Calculated properties

Formula  Symmetry  System  Method  Result
rhombohedral C2 Hf1 N2 Ti3  R3m  (112̄0) surface, thickness t = 7.7 Å  r2SCAN+SOC  computed band-gap energy 0.00 eV
A15 triniobium aluminide  -  Re_Nb, 1 out of 24  GAM  ΔE_sub -0.19 eV
hexagonal Co1 Sb2 Y6  P6̄2m  -  PET-OMat-S (machine-learned potential)  C44 41.19 GPa; highest Γ-point phonon frequency of the simulation cell 170.9 cm^-1; Hill-averaged Poisson ratio 0.275; longitudinal sound velocity vl (polycrystalline) 4.161 km/s; vt (polycrystal) 2.319 km/s; Debye temperature derived from elastic moduli 256.9 K
monoclinic Al2 C1 In1  C2/m  -  DFT (PBEsol)  Debye temperature derived from elastic moduli 424.9 K